crystal	space group	case	method	remark	result
the reaction TiF* + H* → Ti* + HF* on Al-terminated Al3Ti(110)	-	-	harmonic transition-state theory on optB88-vdW//rev-vdW-DF2	the same calculation in rev-vdW-DF2 missed its lab check on barriers	lg(k_rev/s⁻¹) at 300 °C, site-normalised, unit coverages 10.1
Zr	P6₃/mmc	Mo diffusing by the vacancy mechanism, occupying the Zr lattice site, associated with a missing Zr atom	r²SCAN	not checked against measurements	solute–vacancy binding energy (positive = attractive) 0.20 eV
4H-SiC	-	B_C–Hᵢ complex, charge-state-specific ground-state geometry	r²SCAN	not checked against measurements	relaxation volume ΔV_rel of the 0 charge state 6.4 Å^3; biaxial strain coefficient of the formation energy, (001) plane, tensile strain positive, charge state q = 0 -157 meV/%; dE_f/dε for uniaxial stress ∥ [100] (ε > 0 in tension, q = 0, min. over orientations) -81 meV/%; highest slope of formation energy vs. tensile strain among defect orientations, uniaxial stress along [100], charge 0 -54 meV/%
gas-phase dissociation nPrCOOH⁺ (rearranged) → CH3CH2CH2CO + OH⁺	-	parent molecule: butyric acid	ωB97M-V//ωB97X-D3(BJ)	not checked against measurements	energy of dissociation at 0 K 8.31 eV
bare RuAl(110)	-	C atom (bonded to 2 H, and to 2 Ru and Al of the surface) of intact adsorbed CH2, coverage 1.00 per nm²	r2SCAN+rVV10	-	C-H bond length (min) 1.10 Å; maximum bond distance r_max(C–H) 1.11 Å; bond length between adsorbate C and surface Ru 2.09 Å; bond length between adsorbate C and surface Al 2.19 Å; Δz above the uppermost heavy atom of the adsorbate-free surface 1.5 Å
elementary step C₂H₆* → 2CH₃* on CoSi(100) (Co/Si-terminated)	-	-	harmonic transition-state theory on optB88-vdW//rev-vdW-DF2	the same calculation in rev-vdW-DF2 missed its lab check on barriers	200 °C forward rate constant, log10(k/s⁻¹) -11.0; 300 °C forward rate constant, log10(k/s⁻¹) -6.9; 400 °C forward rate constant, log10(k/s⁻¹) -4.0; lg(k_rev/s⁻¹) at 300 °C, site-normalised, unit coverages -5.9; log10 of the reactive sticking coefficient at 300 °C -18.3
reaction Mo(CH2CHCH2)Cp(CO)2* → Mo(cyclo[CCHCHCHCH])(CH2CHCH2)(CO)2* + H* on Mo(110) precovered with 1.7 CH2CHCH2 per nm²	-	lateral cell area: 1.75 nm²	optB88-vdW//rev-vdW-DF2	the same calculation in rev-vdW-DF2 missed its lab check on clean surfaces' barriers	E_TS relative to the gas-phase reactant -3.31 eV; transition-state energy relative to that on the clean surface, both referenced to the gas phase 0.50 eV
wurtzite GaN co-doped with Sr (4.17% of cation sites) and Sn (4.17% of cation sites)	-	stress-free, Ga₄₄Sr₂Sn₂N₄₈ SQS supercell, one configuration	r2SCAN+rVV10	-	cell volume normalized per cation site 23.52 Å^3; lattice constant ratio (c/a) 1.624; mean wurtzite internal parameter u 0.3776
amorphous oxide of In and Ga in the atomic ratio 1:5	-	O atom (bonded to 1 In and 2 Ga; 2.62 Å from the defect) at an O vacancy holding two H (charge +2; as one H on metal and a hydroxyl; the missing O was bonded to 1 In and 3 Ga; nearest metals Ga at 1.9 Å, Ga at 2.2 Å, Ga at 2.3 Å, In at 2.5 Å and Ga at 3.6 Å)	HSE06 on r2SCAN geometries	such values missed their lab check; a learned potential made the glass	C_Q (e²qQ/h) of ¹⁷O 6.00 MHz
reaction Al(acac)(CH3)* → Al(acac)* + CH3* on Al-terminated θ-CuAl2(001) precovered with 10.9 O per nm²	-	1.46 nm² cell, acac: acetylacetonate	r2SCAN+rVV10//rev-vdW-DF2	the same calculation in rev-vdW-DF2 missed its lab check on clean surfaces' barriers; the surface itself rearranges; the layer rearranges into a lower form than its reference; the layer has a lower arrangement that the search missed; the barrier may be too high, as the path starts above the reactants' lowest state; counts from the reactant's rearranged layer; the top may be too high, as its layer is in a higher form than the reactant's; may include a further rebuilding of the surface; the path may rise further; only an estimate, as no saddle converged	E_a from the adsorbed reactant 1.42 eV
Langmuir–Hinshelwood step cyclo[C(CHCH)CCHCHCHCH](a) + O(a) → cyclo[C(CCH)CCHCHCHCH](a) + OH(a) over Ru(10-15)	-	-	r2SCAN+rVV10//rev-vdW-DF2	not checked against measurements	reaction energy for separately adsorbed reactants and products 0.00 eV
polar orthorhombic (Pca21) Hf0.5Zr0.5O2 with Ge on 6.25% of the cation sites	-	(001) film at +1% biaxial strain, one quasi-random Hf15Zr15Ge2O64 cell	GGA-PBEsol	not checked against measurements	lattice parameter a 5.320 Å; unit-cell parameter b 5.064 Å; c-axis lattice constant 5.016 Å
amorphous 3:1:2 indium-gallium-zinc oxide	-	O atom (bonded to 3 In at 2.11 to 2.15 Å), quenched sample no. 5, free of defects	LAK on r2SCAN geometries	such values missed their lab check; a learned potential made the glass	C_Q (e²qQ/h) of ¹⁷O 4.43 MHz
bare monoclinic ZrO2(-111)	-	ligand transfer O* + NbCl5 → O-NbCl4* + Cl*, which hands Cl to a top Zr atom (originally bonded to 6 O), 1.33 nm² cell	r2SCAN+rVV10	not checked against measurements; the ligand ends on another atom	reaction energy relative to the separated reactants, at the most favorable site found -3.90 eV
N_O defect in melt-quenched amorphous InGaZnO₄ (quench rate: 270 K/ps)	-	at the oxygen position bound to zinc at 1.89, 1.95 and 2.10 Å and to indium at 2.17 Å before defect formation	HSE	a learned potential made the glass; not checked against measurements, and a related check on crystals missed; the RPA puts such levels lower in energy; one site in one model	(+/-) charge transition level below the CBM 0.99 eV
amorphous 2:1:2 indium-gallium-zinc oxide	-	O atom (of a hydroxyl; neighbours In at 2.21 Å (which has 6 O), In at 2.32 Å (6 O), In at 2.34 Å (5 O); H at 0.993 Å; 0.99 Å from the defect) at interstitial H (charge +1; as a hydroxyl; nearest metals In at 2.5 Å, Ga at 2.7 Å, In at 2.7 Å, In at 2.9 Å and Ga at 2.9 Å)	r²SCAN	such values missed their lab check; a learned potential made the glass	C_Q (e²qQ/h) of ¹⁷O -5.00 MHz; η (EFG) 0.51